r²SCAN with the coupling to phonons predicts that Ca2Mo2C3 (space group C2/m) (spin-orbit: if heavy) has a Sommerfeld constant from r2SCAN with any spin-orbit coupling correction included of 10.11 mJ/(mol K²).